Formula & Space group & System & Theory & Result \\
\hline
Sn$_{3}$As$_{2}$SeS$_{5}$ & P1 & +1% (010) biaxial strain & PET-OMAD-S (machine-learned potential) & energy relative to the unstrained structure 0.692 meV atom⁻¹; average in-plane stress (σ$_{xx}$ + σ$_{yy}$)/2 (tensile > 0) 0.418 GPa \\
TiSrF$_{6}$ & R-3m & -2.25% (0001) biaxial strain & SOGGA & energy relative to the unstrained structure 7.382 meV atom⁻¹; average in-plane stress (σ$_{xx}$ + σ$_{yy}$)/2 (tensile > 0) -3.774 GPa \\
Ga4BAs5 & R3m & +1% uniaxial strain along [11-20] & r2SCAN & energy relative to the unstrained structure 0.805 meV atom⁻¹; uniaxial normal stress (compression negative) 1.221 GPa \\
AlBN$_{2}$ & Pmc2$_{1}$ & +0.5% (001) biaxial strain & r2SCAN & energy relative to the unstrained structure 0.579 meV atom⁻¹; average in-plane stress (σ$_{xx}$ + σ$_{yy}$)/2 (tensile > 0) 2.909 GPa \\